Computed values

formula	space group	system	method	average volume per atom [Å³/atom]
monoclinic K2SrCd2Te4	C2/m	-0.8% (010) biaxial strain	DFT-HSE06	37
Ga2ScAlO6	C2/m	-	SevenNet-0+D3(BJ) (machine-learned potential)	10
trigonal SrMgZn2In2	P-3m1	-	MS1	24
Ni3Cu3Sn2	Pmmm	-	DFT-r2SCAN	13